Simulation summary

Task: estimate the DFT-r2SCAN result for interstitial P in orthorhombic YF3 [Pnma].
Answer: closest phosphorus–yttrium distance, charge state -4 2.69 angstrom